{"formula": "Li₂MgSiSe₃S", "sg": "P1, triclinic", "xc": "DFT (PBEsol)", "remark": "without LO-TO splitting", "highest optical phonon frequency at Γ [cm⁻¹]": 480}
{"formula": "ordered NiGa₀.₅Al₀.₅", "sg": "Fm3̄m, cubic", "xc": "DFT (PBEsol)", "remark": "without LO-TO splitting", "highest optical phonon frequency at Γ [cm⁻¹]": 312}